r²SCAN+rVV10 run on low-cristobalite SiO2(101) carrying 4.9 single silanol (≡Si–OH) sites per nm², etch step (*CH2)SiF(CH3)2 + HF(g) → *CH3 + SiF2(CH3)2(g) (HF breaking the last Si-C back bond), 1.63 nm² surface cell (remark: this method missed its lab check on barriers) finished: E(TS) − E(adsorbed reactants) = 1.51 eV, ΔE‡ measured from the separated reactants = 1.13 eV, energy barrier for the back reaction from the adsorbed product complex = 2.72 eV